| crystal | space group | functional | K_0 [GPa] |
|---|---|---|---|
| YF3 (yttrium fluoride) | Pm-3m | PBEsol | 78 |
| ScLaBiTiO6 | R3 | CHGNet 0.3.0 (machine-learned potential) | 92 |